Calculated properties

c-[C(C(C)(CH))CHCHC(CH2)CHCH]* + O* → c-[C(C(C)2)CHCHC(CH2)CHCH]* + OH* on Ru(0001)
functional: RPBE//rev-vdW-DF2
remark: not checked against measurements
ΔEr (each adsorbed species calculated separately): 0.59 eV

the reaction CHCHCHC* → CCHCHC* + H* on Al/Ir-terminated IrAl(110)
functional: r2SCAN+rVV10//rev-vdW-DF2
remark: not checked against measurements
ΔEr (each adsorbed species calculated separately): -0.38 eV

the reaction Al(CH3)3Cl* + MoO2Cl* → Al(CH3)2Cl* + MoO2(CH3)Cl* on Mo(110)
functional: r2SCAN+rVV10//rev-vdW-DF2
remark: this method puts whole depositions too far uphill; a pose with a barely broken bond is lower
ΔEr (each adsorbed species calculated separately): -1.06 eV

amorphous SiO2 surface with an OH density of 4.1 nm⁻², reaction O-H* + O-Sn(NMe2)3* → (O)2Sn(NMe2)2* + HNMe2 (later ligand exchange; following O-H* + Sn(NMe2)4 → O-Sn(NMe2)3* + HNMe2; the grafted Sn is bonded to one O of the surface), periodic surface cell, 1.45 nm²
functional: rev-vdW-DF2//r2SCAN+rVV10
remark: not checked against measurements; one patch of a glass that a learned potential made
net reaction energy to the desorbed, separated products: 0.42 eV
ΔE(ads. products), pre-desorption reaction energy: -0.37 eV
desorption energy of the gas-phase product: 0.78 eV

splitting of chemisorbed WF5 into adsorbed WF4 and a fluorine adatom on Si-terminated WSi2(112) with the tetragonal structure
functional: optB88-vdW//rev-vdW-DF2
remark: this method puts whole depositions too far uphill
ΔEr (each adsorbed species calculated separately): -0.77 eV

Si(111) covered by 1 ML F (one per top Si atom), etch step F(g) → F (on the site's own Si), with none of the surface's bonds parted (the first reaction of F• near the Si-Si back bond of (*Si)3SiF), 1.15 nm^2 surface supercell
functional: r2SCAN+rVV10
remark: not checked against measurements; its electronic state is in doubt
ΔE_rxn (separated reactants → product): -3.56 eV

the reaction Ta(CH3O)* + H* → Ta* + CH3OH* on Si-terminated TaSi2(10-12)
functional: r2SCAN+rVV10//rev-vdW-DF2
remark: this method puts whole depositions too far uphill
ΔEr (each adsorbed species calculated separately): 2.35 eV

conversion of Ta(CH3C(CH2)(CH3)N) to Ta plus CH3C(CH2)(CH3)N (all adsorbed) on an Al3Ta(110) slab terminated by Al atoms
functional: r2SCAN+rVV10//rev-vdW-DF2
remark: this method puts whole depositions too far uphill
ΔEr (each adsorbed species calculated separately): 1.18 eV

CH2* dissociation to CH* + H* at the (211) surface of rhodium
functional: RPBE//rev-vdW-DF2
remark: not checked against measurements
ΔEr (each adsorbed species calculated separately): -0.29 eV

amorphous HfO2 surface with an OH density of 6.7 nm⁻², reaction [C6H6N]* + HfCl4 → Cl* + [C6H6N]HfCl3 at a full inhibitor layer of aniline (bound by aniline + OH* → C6H6N* + H2O; 4.2 per nm²), simulation cell cross-section 1.19 nm²
functional: rev-vdW-DF2//r2SCAN+rVV10
remark: not checked against measurements; one patch of a glass that a learned potential made
E(adsorbed products) − E(separated reactants): -0.73 eV
overall reaction energy, separated reactants to separated products: 0.02 eV

amorphous carbon-doped silicon oxide (SiCOH) with a methyl/Si molar ratio of one third (represented by Si30C10O55H30), reaction Si-CH3 + H2 → Si-H + CH4 of one molecule with one Si-CH3 bond, attack on Si bonded to 3 O and 1 C, cleaving one typical 1.84 Å bond to C that carries 3 H and 1 Si, at 111°, 111° and 111° to that bond
functional: r2SCAN+rVV10
remark: this method missed its lab check on reaction energies; the glass is a bond-switching model
E_products − E_reactants (free molecule and empty glass as reactants, byproduct removed to the gas phase): 0.03 eV

Al(CH3CH(CH2)CH3)2 + TiF4 → Al(CH3CH(CH2)CH3)2F + TiF3 (all species adsorbed, γ-TiAl(110), Al termination)
functional: r2SCAN+rVV10//rev-vdW-DF2
remark: this method puts whole depositions too far uphill; the energy of spin polarization is rev-vdW-DF2's; the slab's lower magnetic state isn't used
ΔEr (each adsorbed species calculated separately): 0.51 eV

the reaction Al(CH3CH(CH2)CH3)3* + NiCl2* → Al(CH3CH(CH2)CH3)3Cl* + NiCl* on Al/Ni-terminated NiAl(110)
functional: rev-vdW-DF2
remark: this method puts whole depositions too far uphill
ΔEr (each adsorbed species calculated separately): 0.20 eV

amorphous HfSiO4, reaction Si-O + H2O → Si-OH + H-O of one molecule with one Si-O bond, lowest found in a search over such bonds
functional: r2SCAN+rVV10
remark: this method missed its lab check on reaction energies; a learned potential made the glass; the search is unsure in glasses with a metal
energy of reaction from the separated gas molecule and glass, negative when energetically favored: -1.01 eV

glassy phosphosilicate network of composition Si32P4O74 with 0.125 P atoms per Si, reaction P-O + NH3 → P-NH2 + H-O of one molecule with one P-O bond, mean of representative bonds, n = 3
functional: rev-vdW-DF2 on r2SCAN+rVV10 geometries
remark: the same calculation in r2SCAN+rVV10 missed its lab check on reaction energies; the glass is a bond-switching model
energy of reaction from the separated gas molecule and glass, negative when energetically favored: 0.34 eV

the reaction SiI3N(C(CH3)(NCH3))(CH3)* → Me-amd* + SiI3* on Si-terminated NiSi2(111), Me-amd: N,N'-dimethylacetamidinate
functional: r2SCAN+rVV10//rev-vdW-DF2
remark: not checked against measurements; a lower, chelated state may have been missed
ΔEr (each adsorbed species calculated separately): -1.62 eV

bare TiN(100) slab, reaction MoO2Cl2 → MoO2Cl* + Cl* at a full inhibitor layer of butyltrihydroxysilane (bound by Si(nBu)(OH)3 → SiC4H11O3* + ½ H2; 5.6 per nm²), less one molecule per cell,, simulation cell cross-section 1.78 nm²
functional: r2SCAN+rVV10
remark: not checked against measurements
E(adsorbed products) − E(separated reactants): -0.71 eV

the reaction CH3CH(CH3)N* → CH3C(CH3)N* + H* on Al-terminated θ-CuAl2(001)
functional: optB88-vdW//rev-vdW-DF2
remark: not checked against measurements
ΔEr (each adsorbed species calculated separately): 0.78 eV

reaction C6H6* → CHCHCHCHCHCH* on Ni(111)
functional: rev-vdW-DF2
remark: not checked against measurements
ΔEr (each adsorbed species calculated separately): 0.87 eV

detachment of the CH2CHCHCHCHCH ring from Ir(cyclo[CH2CHCHCHCHCH])* on Ir(111), with both the ring and Ir remaining adsorbed
functional: r2SCAN+rVV10//rev-vdW-DF2
remark: this method puts whole depositions too far uphill
ΔEr (each adsorbed species calculated separately): 0.00 eV

reaction Mo(NH2)Cp2* → Mo(NH2)(Cp)* + (Cp)* on Mo/N-terminated β-Mo2N(001)
functional: optB88-vdW//rev-vdW-DF2
remark: this method puts whole depositions too far uphill
ΔEr (each adsorbed species calculated separately): -0.65 eV

otherwise hydrogen-terminated 4H-SiC(000-1) surface with steps one bilayer high, reaction CH3* + H* → CH2* + H2(g) (elimination from an adsorbed fragment; the group's H leaves with the other site's H, and its C atom bonds to that site) at an atom of a step's edge and a top atom bonded to it (Si-CH3 and C-H), periodic surface cell, 2.62 nm²
functional: ωB97M-V//r2SCAN+rVV10 with a CCSD(T) cluster correction
remark: not checked against measurements
net reaction energy to the desorbed, separated products: 3.35 eV
ΔE(ads. products), pre-desorption reaction energy: 3.27 eV
desorption energy of the gas-phase product: 0.08 eV

clean W(110), reaction [S]* + SiH(NMe2)3 → NMe2* + [S]SiH(NMe2)2* (SiH(NMe2)3 = tris(dimethylamino)silane) at a full inhibitor layer of butanethiol (bound by BuSH → C4H9* + S* + ½ H2; 2.7 per nm²), simulation cell cross-section 1.48 nm²
functional: r2SCAN+rVV10
remark: not checked against measurements; the separated products may be too high
overall reaction energy, separated reactants to separated products: 4.01 eV

fluorinated (010)-oriented beta-phase Ga2O3, fluorine areal density 11.6×10¹⁴ cm⁻², ligand transfer F* + AlCl(CH3)2 → Cl* + AlF(CH3)2, which hands Cl to a top Ga atom (originally bonded to 3 F and 2 O; already with 2 Cl in place of as many F), 1.37 nm^2 surface supercell
functional: ωB97M-V//r2SCAN+rVV10
remark: not checked against measurements; other bonds change too; the ligand ends on another atom; the surface is metastable, as it has a lower form
overall reaction energy, separated reactants to separated products: -0.60 eV
desorption energy of the volatile product: 1.21 eV